Simulation summary

the reaction cyclo[C(CH2CH3)CH2CH2CH2CH]* → cyclo[C(CH2CH3)CH2CH2CHCH]* + H* on Si-terminated IrSi(011) (axes b < a < c) by harmonic transition-state theory on RPBE//rev-vdW-DF2 => log10 of the reverse rate coefficient in s⁻¹ per surface site at 300 °C, for unit coverages of the reacting species 5.6, log10 of the fraction of gas-phase collisions with the surface that lead to reaction at 300 °C -12.7
SiI3* → SiI2* + I* on Ni/Si-terminated NiSi(111) by harmonic transition-state theory on rev-vdW-DF2 (remark: this method missed its lab check on barriers; the surface itself rearranges; a bond is so stretched that an adsorbate may be little more than its pieces) => log10 of the reverse rate coefficient in s⁻¹ per surface site at 300 °C, for unit coverages of the reacting species 5.4
the reaction Si2H6* → SiH3SiH2* + H* on Si-terminated tetragonal MoSi2(112) precovered with 16.9 Si per nm², 1.24 nm² cell by harmonic transition-state theory on RPBE//rev-vdW-DF2 (remark: the surface itself rearranges; the layer rearranges into a lower form than its reference; the layer has a lower arrangement that the search missed; counts from the reactant's rearranged layer) => log10 of the reverse rate coefficient in s⁻¹ per surface site at 300 °C, for unit coverages of the reacting species -1.2
surface step Al(Me-amd)Cl2* → AlCl2* + Me-amd* on the Al/Rh-terminated RhAl(110) surface, Me-amd: N,N'-dimethylacetamidinate by harmonic transition-state theory on optB88-vdW//rev-vdW-DF2 (remark: the same calculation in rev-vdW-DF2 missed its lab check on barriers; a lower minimum than the products' lies just after the saddle) => log10 of the reverse rate coefficient in s⁻¹ per surface site at 300 °C, for unit coverages of the reacting species 12.6
AlClI3* → AlClI2* + I* on Al/Ir-terminated IrAl(110) by harmonic transition-state theory on rev-vdW-DF2 (remark: this method missed its lab check on barriers; the saddle has no imaginary mode on a rigid slab; further bonds break past the saddle) => log10 of the reverse rate coefficient in s⁻¹ per surface site at 300 °C, for unit coverages of the reacting species 7.0
H transfer from adsorbed Si2H6 to the surface, leaving adsorbed SiH3SiH2, on Si-terminated C54-TiSi2(111) already bearing 3.7 N(CH3)2 per square nanometer, 1.36 nm² of surface per periodic cell by harmonic transition-state theory on rev-vdW-DF2 (remark: this method missed its lab check on clean surfaces' barriers; the layer rearranges into a higher form than its reference, and a lower one may exist; the barrier may be far too high, as the top wasn't joined to the reactant; no saddle, as the path falls straight to the products) => log10 of the reverse rate coefficient in s⁻¹ per surface site at 300 °C, for unit coverages of the reacting species 3.0, log10 of the unblocked reaction probability per gas-surface encounter at 300 °C (no blocking by the layer) -8.3
the reaction Co(CO)* → Co* + CO* on Si-terminated CoSi2(111) precovered with 2.7 Co per nm², 1.12 nm² cell by harmonic transition-state theory on rev-vdW-DF2 (remark: this method missed its lab check on clean surfaces' barriers; the program warned about an electronic state; only an estimate, as no saddle converged) => log10 of the reverse rate coefficient in s⁻¹ per surface site at 300 °C, for unit coverages of the reacting species 2.9
dissociation of adsorbed SiHOC(CH3)(CHC(CH3)(O)) into adsorbed SiOC(CH3)(CHC(CH3)(O)) and an adsorbed H atom on the (10-15) surface of Ru by harmonic transition-state theory on optB88-vdW//rev-vdW-DF2 (remark: the same calculation in rev-vdW-DF2 missed its lab check on barriers) => log10 of the reverse rate coefficient in s⁻¹ per surface site at 300 °C, for unit coverages of the reacting species 5.7